DFT results

With DFT-r2SCAN, we obtain for HfGaAl (space group Imma) a plasma frequency of 2.26 eV, a √⟨v_F²⟩ of 4.05 ×10⁵ m/s, a bulk resistivity × electron mean free path of 43.5 ×10⁻¹⁶ Ω m², a plasma frequency along the direction where it is lowest of 2.18 eV, a maximum plasma energy ħω_p of 2.42 eV and a figure of merit ρλ along the optimal transport axis of 40.8 ×10⁻¹⁶ Ω m². Calculations on Ca₂Au₅Ge₂ (space group P4/mmm) with DFT-r2SCAN yield a plasma frequency of 5.52 eV, a √⟨v_F²⟩ of 9.71 ×10⁵ m/s, a bulk resistivity × electron mean free path of 16.2 ×10⁻¹⁶ Ω m², a plasma frequency along the direction where it is lowest of 5.32 eV, a maximum plasma energy ħω_p of 5.62 eV and a figure of merit ρλ along the optimal transport axis of 15.5 ×10⁻¹⁶ Ω m².